formula & space group & system & method & remark & result & measured \\
\hline
NiMoSi$_2$ & Pmn2$_1$ & - & PET-OMat-S (machine-learned potential) & - & bulk modulus 190 GPa & - \\
Na$_4$PNCl$_2$ & P3m1 & - & PET-MAD-S 1.6 (machine-learned potential) & - & cell volume per atom 20.7 Å³/atom & - \\
B2 ZnAg & - & - & DFT-PBE & - & density of states N(E) averaged over approximately E$_F$ ± 0.2 eV 0.250 states/eV per atom; ⟨v$_F$⟩ 14.03 10⁵ m/s & - \\
Ti$_2$ZrSr$_3$O$_9$ & P$\bar{3}$m1 & (11$\bar{2}$0) biaxial strain, ε = -1.5% & rigid-ion Morse (force field) & - & strain energy per atom 6.110 meV atom⁻¹; mean in-plane stress (negative in compression) -5.210 GPa & - \\
BN & Fmm2 & (010) biaxial strain, ε = +4.5% & DFT (LDA) & - & strain energy per atom 110.5 meV atom⁻¹; mean in-plane stress (negative in compression) 41.30 GPa & - \\
CaHgGeSe3 & P-6 & - & MACE-MPA-0 (machine-learned potential) & - & single-crystal elastic constant C44 5.02 GPa; isotropic Poisson ratio (VRH) 0.429 & - \\
SnAlCr$_2$Ti$_4$ & R$\bar{3}$m & with the lattice vectors of Ti$_4$Mo$_2$AlSn & DFT-PBE & doubtful & density of states N(E) averaged over approximately E$_F$ ± 0.2 eV 0.566 states/eV per atom & - \\
InGaAl2AsP2Sb & Pm & +1.5% shear strain between [001] and [010] & MS2 & - & theoretical bandgap 0.69 eV & - \\
GaIn2PAs2 & P3m1 & - & PET-OMAD-S (machine-learned potential) & - & isotropic shear modulus μ (Hill approximation) 29.10 GPa; Young's modulus (Voigt–Reuss–Hill average) 75.06 GPa; single-crystal elastic constant C11 104.5 GPa; single-crystal elastic constant C12 39.87 GPa; single-crystal elastic constant C13 33.59 GPa; single-crystal elastic constant C33 112.7 GPa & - \\
HP3-SiS$_2$ & - & - & PBE+D3(BJ) & - & heat of formation -0.75 eV/atom & SiS2 (Ibam): formation enthalpy = -250.6 kJ/mol (298 K) \\
δ-MoN & P6$_3$mc & ε_[0001] = -2%, uniaxial & DFT-r2SCAN & doubtful & strain energy per atom 7.980 meV atom⁻¹ & - \\
Cr$_3$SnNa$_2$O$_8$ & P6$_3$mc & - & PBE+U & - & lattice parameter a 6.127 angstrom; lattice parameter c 10.09 angstrom & - \\
Tb2Mn2O7 & Fd-3m & - & PBE+U & - & heat of formation -2.89 eV/atom & - \\
AlGa$_2$In$_2$P$_5$ & R3m & -3.6% (0001) biaxial strain, out-of-plane dimension fixed & DFT-r2SCAN & - & hole effective mass (harmonic mean over directions) 0.322 mₑ; strain energy per atom 38.67 meV atom⁻¹; mean in-plane stress (negative in compression) -8.159 GPa & - \\
Sn$_2$Ni$_2$Cu$_3$Ag & Amm2 & - & DFT-PBEsol & - & cell volume per atom 14.0 Å³/atom & - \\
VMoS$_4$ & P$\bar{6}$m2 & external pressure of 1 GPa & rev-vdW-DF2 & - & magnetic moment 0.11 μ_B/atom & - \\